SevenNet-0 (machine-learned potential) predicts that a neutral niobium-site vacancy in TaNbO₅ (P2/m) (supercell size: 28 atoms, reference: pure elements) has a defect formation energy of 16.7 eV.

DFT (PBEsol) predicts that the (010) W₃Re surface (Immm) (d_slab = 8.9 Å) has a density of states within about 0.2 eV of the Fermi level of 0.960 states/eV per atom.

PET-MAD-S 1.6 (machine-learned potential) gives the (111) surface of Cs2TeCl6 (Fm-3m) (17.4 Å film) a surface energy of 0.1 J/m2.

r2SCAN meta-GGA predicts that TiTaAl₄ (Amm2) has a density of states within about 0.2 eV of the Fermi level of 0.368 states/eV per atom.

DFT-LDA predicts that a sheet of alpha-HgI2 (P42/nmc) (5 layers) has an electron affinity of 5.0 eV.

DFT (PBEsol) gives a substitutional niobium impurity at the titanium site in HfZr₂TiSi₄ (Pm) (1/4 substitution) a density of states within about 0.4 eV of the Fermi level of 0.333 states/eV per atom.

r2SCAN+D3(BJ) gives AlGaSb₂ (P3m1) (remark: doubtful: it includes the strain energy of another functional's geometry) an energy of mixing from AlSb and GaSb in the P63mc structure of 2.780 meV/atom.

r2SCAN meta-GGA predicts that the (111) surface of gold (Au) (d_slab = 12.0 Å) (remark: doubtful: it includes the strain energy of another functional's geometry) has a surface energy of 0.9 J/m2. Experimentally, Au (Fm-3m) has a mean surface energy of 1.39 J/m² (at the melting point).

r2SCAN meta-GGA gives a neutral indium-site vacancy in GaInN₂ (P3m1) (supercell size: 36 atoms, reference: pure elements) a defect formation energy of 6.1 eV.

DFT (PBE) gives the (001) CdAs surface (Pbca) (d_slab = 8.2 Å) a theoretical band gap of 0.7 eV.

EAM (force field) predicts that the (112̄0) AuAg surface (R3̄m) (d_slab = 4.4 Å) has a surface energy of 1.2 J/m2.

HSE06 hybrid DFT predicts that the (112̄0) Be₃ZnS₂Se₂ surface (R3m) (d_slab = 7.2 Å) has an electron affinity of 3.0 eV.

PBE+D3(BJ) gives a substitutional sulfur impurity at the selenium site in MoSeTe (P3̄m1) (1/8 substitution) a substitution energy of -0.4 eV.

r2SCAN meta-GGA predicts that a sheet of Sn3S2Se4 (R3) (2 layers) (remark: doubtful) has an electron affinity of 5.4 eV.

HSE06@PBE predicts that the (101̄0) Ga₅AlN₆ surface (P31m) (d_slab = 9.5 Å) has an electron affinity of 3.4 eV.

r2SCAN meta-GGA gives a neutral barium-site vacancy in ThCr2Si2-type BaRh₂As₂ (simulation box of 25 atoms) a density of states within about 0.4 eV of the Fermi level of 0.529 states/eV per atom.